Computed values

rock salt hafnium(IV) carbide [Fm3̄m, #225] was studied in r2SCAN, where its V/N equals 12.4 Å³ per atom. Within LAK, IrBC [P63mc] is found to have a DOS within ~0.2 eV of EF of 0.391 states/eV per atom. In₂PAs [P4̄m2, #115] (at 2 GPa) was studied in HSE06, where its calculated min. direct gap equals 0.647 eV. InGaO2 [P4mm] was studied in r2SCAN+rVV10, where its DOS within ~0.2 eV of EF equals 0.251 states/eV per atom and its mean Fermi speed equals 3.469 10⁵ m/s. Within r2SCAN, C49 TiSi2 [Cmcm] is found to have a DOS within ~0.2 eV of EF of 0.245 states/eV per atom. delta-titanium(III) nitride (+1.5% biaxial strain in the (001) plane) was studied in MEAM (force field), where its strain-induced change in total energy equals 8.928 meV per atom and its average in-plane stress (tensile positive) equals 9.665 GPa. Within revPBE, TiMoHf₂ [Fm3̄m, #225] (remark: doubtful) is found to have an enthalpy of formation of 0.06 eV atom⁻¹. Within PET-OMat-S (machine-learned potential), IrCuAl₄ [P4/mmm, #123] is found to have a min. optical phonon freq. at Γ (imag. as negative) of 96.80 cm⁻¹.